Simulation summary

a 3-layer stack of WS2 in AbA CaC AbA stacking, sites lettered from the bottom, anions in capitals, doped by two symmetric gates, carriers at 300 K, atoms held fixed, steps are vacuum above minus below, each extrapolated to the plane midway between the outermost atoms by rev-vdW-DF2 (remark: the same calculation in r2SCAN+rVV10 missed its lab check) -> electrostatic potential step Δφ at a 2D electron density of 3×10¹³ cm⁻² 0.0 mV
4-layer MoS2 with AbA BcB CaC AbA stacking, sites lettered from the bottom, anions in capitals, doped by two symmetric gates, carriers at 300 K, atoms held fixed, steps are vacuum above minus below, each extrapolated to the plane midway between the outermost atoms by rev-vdW-DF2 with spin-orbit coupling (remark: the same calculation in r2SCAN+rVV10 missed its lab check) -> electrostatic potential step Δφ at a 2D electron density of 3×10¹³ cm⁻² -33.3 mV
bilayer α-In2Se3 with oppositely polarized layers (tetrahedral sides outward) in AbBcA BaCcB registry, sites lettered from the bottom, anions in capitals, doped by two symmetric gates, carriers at 300 K, atoms held fixed, steps are vacuum above minus below, each extrapolated to the plane midway between the outermost atoms by rev-vdW-DF2 with spin-orbit coupling (remark: the same calculation in r2SCAN+rVV10 missed its lab check) -> electrostatic potential step Δφ at a 2D electron density of 3×10¹³ cm⁻² 21.2 mV
a 3-layer stack of InSe in AbbA CaaC AbbA stacking, sites lettered from the bottom, anions in capitals, doped by two symmetric gates, carriers at 300 K, atoms held fixed, steps are vacuum above minus below, each extrapolated to the plane midway between the outermost atoms by rev-vdW-DF2 (remark: the same calculation in r2SCAN+rVV10 missed its lab check) -> electrostatic potential step Δφ at a 2D electron density of 3×10¹³ cm⁻² 0.1 mV
antiparallel-stacked SnSe2 bilayer in the AbC AcB configuration, sites lettered from the bottom, anions in capitals, doped by two symmetric gates, carriers at 300 K, atoms held fixed, steps are vacuum above minus below, each extrapolated to the plane midway between the outermost atoms by DFT (LDA) (remark: the same calculation in r2SCAN+rVV10 missed its lab check) -> electrostatic potential step Δφ at a 2D electron density of 3×10¹³ cm⁻² 0.8 mV
3-layer stack of H-MoTe2 in AbA BcB AbA stacking, sites lettered from the bottom, anions in capitals, doped by two symmetric gates, carriers at 300 K, atoms held fixed, steps are vacuum above minus below, each extrapolated to the plane midway between the outermost atoms by DFT (LDA) (remark: the same calculation in r2SCAN+rVV10 missed its lab check) -> electrostatic potential step Δφ at a 2D electron density of 3×10¹³ cm⁻² 0.0 mV
3-monolayer-thick MoSe2 film stacked as AbA CaC AbA, sites lettered from the bottom, anions in capitals, doped by two symmetric gates, carriers at 300 K, atoms held fixed, steps are vacuum above minus below, each extrapolated to the plane midway between the outermost atoms by r2SCAN+rVV10 (remark: this method missed its lab check) -> electrostatic potential step Δφ at a 2D electron density of 3×10¹³ cm⁻² 0.0 mV
antiparallel-stacked PtSe2 bilayer in the AbC AcB configuration, sites lettered from the bottom, anions in capitals, doped by two symmetric gates, carriers at 300 K, atoms held fixed, steps are vacuum above minus below, each extrapolated to the plane midway between the outermost atoms by r2SCAN+rVV10 (remark: this method missed its lab check) -> electrostatic potential step Δφ at a 2D electron density of 3×10¹³ cm⁻² 62.4 mV
0°-aligned heterobilayer with a WSe2 bottom layer, a MoSe2 top layer and the stacking sequence AbA CaC, sites lettered from the bottom, anions in capitals, strained to a common lattice, doped by two symmetric gates, carriers at 300 K, atoms held fixed, steps are vacuum above minus below, each extrapolated to the plane midway between the outermost atoms by rev-vdW-DF2 (remark: the same calculation in r2SCAN+rVV10 missed its lab check) -> electrostatic potential step Δφ at a 2D electron density of 3×10¹³ cm⁻² -99.0 mV
bilayer GaS (parallel, AbbA BccB stacking), sites lettered from the bottom, anions in capitals, doped by two symmetric gates, carriers at 300 K, atoms held fixed, steps are vacuum above minus below, each extrapolated to the plane midway between the outermost atoms by DFT (LDA) (remark: the same calculation in r2SCAN+rVV10 missed its lab check) -> electrostatic potential step Δφ at a 2D electron density of 3×10¹³ cm⁻² -6.0 mV
antiparallel-stacked ZrSe2 bilayer in the AbC AcB configuration, sites lettered from the bottom, anions in capitals, doped by two symmetric gates, carriers at 300 K, atoms held fixed, steps are vacuum above minus below, each extrapolated to the plane midway between the outermost atoms by rev-vdW-DF2 (remark: the same calculation in r2SCAN+rVV10 missed its lab check) -> electrostatic potential step Δφ at a 2D electron density of 3×10¹³ cm⁻² 25.3 mV
0°-aligned heterobilayer with a MoS2 bottom layer, a WS2 top layer and the stacking sequence AbA CaC, sites lettered from the bottom, anions in capitals, strained to a common lattice, doped by two symmetric gates, carriers at 300 K, atoms held fixed, steps are vacuum above minus below, each extrapolated to the plane midway between the outermost atoms by rev-vdW-DF2 with spin-orbit coupling (remark: the same calculation in r2SCAN+rVV10 missed its lab check) -> electrostatic potential step Δφ at a 2D electron density of 3×10¹³ cm⁻² 154.3 mV